## clean monoclinic HfO₂(001) surface, surface Hf atom (bonded to 6 O; 1.1 Å below the surface's top heavy atom; one of 4 alike)
r2SCAN ΔSCF on r2SCAN+rVV10 geometries results
remark: its lab check passed, but had no case like this; the surface is metastable, as it has a lower form; its calibration, in a metal, may not carry over; less sure for a transition metal in a compound
Hf 4f7/2 photoelectron peak position on a vacuum-referenced binding-energy scale calibrated with one experimental line: 21.97 eV